First-principles data

mBJ predicts that SnSi$_{2}$C$_{3}$ (space group I$\bar{4}$m2, No. 119) has a hole conductivity effective mass (directional harmonic mean) of 0.488 m0.

PET-OMAD-S (machine-learned potential) predicts that NbTa3 (space group P2/m) has a bulk modulus of 169 GPa.

PBEsol predicts that Nb$_{2}$TiRe (space group P2/m, No. 10) ((001)-plane biaxial strain: -1.2%) has a volume of 16 Å3/atom.

revTPSS gives MnCoNiGe (space group F$\bar{4}$3m, No. 216) (constrained to the MnRhNiGe lattice) a calculated bandgap of 0.0 eV.

PBEsol predicts that CoAg$_{3}$ (space group Cmmm, No. 65) has a N(E) within ~0.2 eV of E$_{F}$ of 0.795 states/eV per atom, an average Fermi velocity of 4.059 10⁵ m/s, a spin polarisation near the Fermi level of -62.80 % and a max. atomic spin moment m$_{s}$ of 1.771 μ_B.

PBEsol gives Sn2GeSi5 (space group Cm) a formation energy of 0.1 eV/atom.

MACE-MPA-0 (machine-learned potential) predicts that Cd3HgSe2Te2 (space group Pmm2) (-3% biaxial strain in the (001) plane, other dimensions held) has an elastic strain energy of 15.88 meV/atom and an average in-plane stress (tensile positive) of -2.693 GPa.

vdW-DF-cx gives HfW$_{3}$C$_{2}$ (space group P6$_{3}$/mmc, No. 194) ((0001)-plane biaxial strain: -1%) a calculated bandgap of 0.0 eV.